## rhombohedral Fe-Ga compound Fe₈Ga (10-11) surface (R-3)
RPBE results
remark: on (10−11), next to Fe
final-state energy EFS for N₂ dissociation (adjacent fragments, RPBE): -0.70 eV

## tetragonal thorium manganese iron silicide Th₄MnFe₃Si₄ (001) surface (P-42m)
RPBE results
remark: on (001), next to Fe, Si and Th
final-state energy EFS for N₂ dissociation (adjacent fragments, RPBE): -0.99 eV

## hexagonal Re-Co compound Re₃Co (10-10) surface (P6₃/mmc)
RPBE results
remark: on (10−10), next to Co and Re
final-state energy EFS for N₂ dissociation (adjacent fragments, RPBE): -1.48 eV

## cubic iron gallium boride Fe₂₂GaB₆ (111) surface (Fm-3m)
RPBE results
remark: on the Fe6Ga side of (111), next to Fe and Ga
final-state energy EFS for N₂ dissociation (adjacent fragments, RPBE): -0.49 eV

## ZrRuTe (F-43m), (110) surface
RPBE results
remark: on (110), nearest to Ru
final-state energy EFS for N₂ dissociation (adjacent fragments, RPBE): 1.50 eV

## LuRhAl (Pnma), (101) surface
RPBE results
remark: on (101), next to Al, Lu and Rh
final-state energy EFS for N₂ dissociation (adjacent fragments, RPBE): -0.73 eV

## Sc4Rh3Sn (Amm2), (001) surface
RPBE results
remark: on the first side of (001), next to Rh, Sc and Sn
final-state energy EFS for N₂ dissociation (adjacent fragments, RPBE): -1.50 eV

## hexagonal Sm-Os-Zn compound Sm₂Os₃Zn (0001) surface (P6₃/mmc)
RPBE results
remark: on (0001), next to Os and Sm
final-state energy EFS for N₂ dissociation (adjacent fragments, RPBE): -1.49 eV

## tetragonal Os-Ir compound OsIr (102) surface (P4/nmm)
RPBE results
remark: on (102), next to Ir and Os
final-state energy EFS for N₂ dissociation (adjacent fragments, RPBE): -0.99 eV

## monoclinic Lu₆Y₆Ni₂CuGa₃Ge₆ (001) surface (P2₁/m)
RPBE results
remark: on (001), next to Cu, Lu and Y
final-state energy EFS for N₂ dissociation (adjacent fragments, RPBE): -1.76 eV

## tetragonal molybdenum technetium silicide Mo₂TcSi (110) surface (P4₂/mmc)
RPBE results
remark: on (110), next to Mo and Tc
final-state energy EFS for N₂ dissociation (adjacent fragments, RPBE): 0.17 eV

## tetragonal lanthanum iron cobalt silicide La₄FeCo₃Si₄ (001) surface (P-42m)
RPBE results
remark: on (001), next to La and Si
final-state energy EFS for N₂ dissociation (adjacent fragments, RPBE): -1.81 eV